Computed values

When β-Si3N4(0001) with 6.0 OH and 6.0 NH per nm², after adsorbing 0.7 HF per nm² (in-plane supercell area: 1.50 nm2) is calculated with r2SCAN+rVV10 (remark: the starting surface has a lower form), the no. of broken back bonds (whole cell) is 0. We ran RPBE//r2SCAN+rVV10 on the removal of one surface atom as GaF3(g) on GaN (10-10) slab with every top Ga bonded to one F and every top N to one H, after 6.1 N/nm² were exchanged, each N for 3 F (in-plane supercell area: 0.99 nm2) (remark: not checked against measurements; an upper bound) and found that its E_removal (easiest site found, any ligands from the surface) is 0.71 eV. When initially clean Mo(100) after adsorption of 2.5 Br atoms per nm² (in-plane supercell area: 0.79 nm2) is calculated with r2SCAN+rVV10 (remark: from a provisional projection; r2SCAN+rVV10's magnetism here may be an artefact), the mean Br-Mo ICOHP for added Br bonded to 4 Mo is -1.39 eV and the average covalent bond order ICOBI between Br and Mo for newly added Br bonded to 4 Mo is 0.22. We ran TASK on r2SCAN+rVV10 geometries on a shorted capacitor of wurtzite AlN (0001) between Ru(0001) electrodes (8 cation planes thick, hcp Ru strained to fit the film, abrupt single-domain model, with 1/3 N removed for each outermost cation at its top interface, polarized toward the top interface) (remark: the same calculation in HSE06 missed its lab check) and found that its electron barrier Φe at the interface with negative bound polarization charge is 3.76 eV, its electron barrier Φe at the interface with positive bound polarization charge is 1.01 eV, its hole barrier height for polarization directed away from the interface is 2.17 eV and its Φp (P pointing toward the interface) is 4.92 eV.